Calculated properties

With r2SCAN, we obtain for Sn2InCuCo2Ta2Hf (010) in Amm2, #38 a work function of 4.20 eV.
Calculations on W2Ti2C3 in Cmmm, #65 with PBEsol yield a shear modulus of 178 GPa and a Young's modulus of 442 GPa.
With r2SCAN, we obtain for trigonal ferric orthophosphate a formation energy of -2.10 eV/atom. Experimentally, FePO4 (P3121) has a formation enthalpy of -1267 kJ/mol (α, 298 K).
With r2SCAN, we obtain for Ga2Zr (511) in Cmmm, #65 a surface energy of 1.48 J/m2.
Calculations on Ca3Ba2Si2N6 (10-1) in C2/m, #12 with r2SCAN (remark: perhaps lowered by a distortion) yield a surface energy of 0.80 J/m2.
With r²SCAN+rVV10, we obtain for elemental tin (Sn) in Cmcm, #63 a theoretical least direct gap of 0.20 eV. In experiments on Sn (α, Fd-3m), the band gap is 0.0 eV (0 K).
Calculations on Cu2Ba2Te (01-15) in R-3m, #166 with r2SCAN yield a surface energy of 0.37 J/m2.
Calculations on CaMnB2O6 in R-3, #148 with r2SCAN yield a bulk modulus of 139 GPa.
With r2SCAN, we obtain for the (310) surface of Ta4FeSi in P4/mcc a surface energy of 2.95 J/m2.
Calculations on ReZn4N5 in I-4, #82 with HSE06 yield a volume of 12.3 Å³/atom.
With r2SCAN, we obtain for MnSn in P63/mmc (remark: the magnetic order is undecided) a largest atomic moment of 3.61 μB, a magnetisation of 0.91 T, a size of the spin polarisation at Fermi level of 4 % and a lead of parallel spins over the best other order of 0.0 meV per magnetic atom.
Calculations on RhNi2Y3As3 (001) in Cmcm, #63 (spin-restricted) with r2SCAN yield a work function of 3.16 eV.
Calculations on Ta2Se in P4/nmm, #129 with r2SCAN yield a shear modulus of 36 GPa and a Young's modulus of 90 GPa.
With r2SCAN, we obtain for wurtzite-derived zinc antimony nitride (001) (remark: may be polar) a surface energy of 1.44 J/m2.
Calculations on HfAsN (061) in Cmcm, #63 with r2SCAN yield a surface energy of 0.97 J/m2.
With r2SCAN, we obtain for a (01-12)-oriented surface of discandium carbide (Sc2C) in P-3m1, #164 a surface energy of 1.26 J/m2.
Calculations on ScGe in P63/mmc with r2SCAN yield a theoretical band gap of 0.00 eV.
With r2SCAN, we obtain for the (112) surface of SnGe2 in I41/amd a surface energy of 0.85 J/m2.
With r2SCAN, we obtain for Be4Ti9C9 in R-3m, #166 a volume of 9.3 Å³/atom.
With r2SCAN, we obtain for KTlLa4O4Te3 in Cmmm a bulk modulus of 42 GPa.
With derived from HSE06, and from the study of doping limits (r²SCAN+rVV10, against HSE06's band edges), we obtain for Al3SbTe3 in P-3m1, #164 a span between the two doping limits of 0.92 eV.
Calculations on trititanium pentaoxide (Ti3O5) in C2/m, #12 with HSE06 yield a formation energy of -3.12 eV/atom. In experiments on it, the formation enthalpy is -584 kcal/mol, or -3.17 eV/atom (298 K).
With r²SCAN+rVV10, we obtain for In15MnTe7Se16Cl in Cm, #8 a formation energy of -0.61 eV/atom.
Calculations on Bi3LaTeO8 in Cm, #8 with r2SCAN yield a net magnetic moment of 0.00 μB/atom.